First-principles data

When Si2GeSn [#115] (+2.4% (001) biaxial strain) is calculated with GFN1-xTB (tight binding), the E_strain is 7.773 meV/atom and the average in-plane normal stress (+ tensile, − compressive) is 2.044 GPa.
When MnIn2O4 [#227] (+0.75% (001) biaxial strain) is calculated with PET-OMat-S (machine-learned potential), the E_strain is 0.699 meV/atom and the average in-plane normal stress (+ tensile, − compressive) is 1.096 GPa.
We ran WC on NbP (niobium phosphide) [#109] (uniaxial strain ∥ [110]: -2%) and found that its E_strain is 7.600 meV/atom and its axial stress under uniaxial loading (tensile positive) is -7.986 GPa.
We ran GFN1-xTB (tight binding) on NbWS3Se [#156] (-2.4% (0001) biaxial strain) and found that its E_strain is 11.38 meV/atom and its average in-plane normal stress (+ tensile, − compressive) is -4.801 GPa.
We ran rigid-ion Morse (force field) on BaSrZr2O6 [#38] (+2.4% (001) biaxial strain) (remark: doubtful) and found that its E_strain is 16.59 meV/atom and its average in-plane normal stress (+ tensile, − compressive) is 7.294 GPa.
We ran PET-OMat-S (machine-learned potential) on Na3Ag2Cl5 [#12] (uniaxial strain ∥ [001]: +0.75%) and found that its E_strain is 0.116 meV/atom and its axial stress under uniaxial loading (tensile positive) is 0.223 GPa.
When GaAlP2 [P-4m2] (+2.4% biaxial strain in the (110) plane) is calculated with DFT (PBEsol), the E_strain is 9.033 meV/atom and the average in-plane normal stress (+ tensile, − compressive) is 2.961 GPa.
We ran GFN1-xTB (tight binding) on BP (boron phosphide) [#194] (uniaxially strained by +1% along [1-100], zero transverse strain) and found that its E_strain is 2.009 meV/atom and its axial stress under uniaxial loading (tensile positive) is 4.045 GPa.
When Co2GeSi [P21] (+1.5% uniaxial strain along [100]) is calculated with DFT (PBEsol), the E_strain is 1.858 meV/atom and the axial stress under uniaxial loading (tensile positive) is 3.519 GPa.
When MnFeCo6 [P4/mmm] (-2.4% uniaxial strain along [110]) is calculated with MEAM (force field), the E_strain is 4.929 meV/atom and the axial stress under uniaxial loading (tensile positive) is -6.038 GPa.
When IrCo [R-3m] (-0.8% biaxial strain in the (11-20) plane) is calculated with SevenNet-l3i5 (machine-learned potential), the E_strain is 2.899 meV/atom and the average in-plane normal stress (+ tensile, − compressive) is -4.602 GPa.
When MgCd [#156] (+1.5% (0001) biaxial strain) is calculated with CHGNet 0.3.0 (machine-learned potential), the E_strain is 1.227 meV/atom and the average in-plane normal stress (+ tensile, − compressive) is 0.571 GPa.
We ran PET-OMat-S+D3(BJ) (machine-learned potential) on defect chalcopyrite zinc gallium selenide (+3% (001) biaxial strain, out-of-plane dimension fixed) and found that its E_strain is 11.48 meV/atom and its average in-plane normal stress (+ tensile, − compressive) is 2.409 GPa.
We ran MACE-MPA-0 (machine-learned potential) on Ti4VCN4 [R3m] (+1% uniaxial strain along [0001]) and found that its E_strain is 1.020 meV/atom and its axial stress under uniaxial loading (tensile positive) is 3.454 GPa.
We ran PET-OMat-S (machine-learned potential) on FeB (iron monoboride) [#62] (+2% (010) biaxial strain) and found that its E_strain is 7.358 meV/atom and its average in-plane normal stress (+ tensile, − compressive) is 7.262 GPa.
We ran GFN1-xTB (tight binding) on Ge3Si [#166] (+0.5% (0001) biaxial strain) and found that its E_strain is 0.513 meV/atom and its average in-plane normal stress (+ tensile, − compressive) is 0.707 GPa.